ReAlPb [P4/nmm] by vdW-DF3-opt1 (remark: doubtful: it includes the strain energy of another functional's geometry) => formation energy 0.2 eV per atom
Pb2HgZnS4 [P3m1] by r2SCAN => volume 28 Å³ per atom